Simulation summary

Crystal & Symmetry & Method & Result \\
\hline
TiMnCoPt & F$\bar{4}$3m & r2SCAN & plasma frequency 3.66 eV; rms Fermi velocity 4.23 ×10⁵ m/s; resistivity times mean free path 16.0 ×10⁻¹⁶ Ω m²; spin polarisation of current 85 % \\
Pd$_{5}$CdP & P4/mmm & r2SCAN & plasma frequency 4.54 eV; rms Fermi velocity 6.44 ×10⁵ m/s; resistivity times mean free path 16.0 ×10⁻¹⁶ Ω m²; lowest plasma frequency 4.42 eV; highest plasma frequency 4.78 eV; resistivity times mean free path along best axis 13.2 ×10⁻¹⁶ Ω m² \\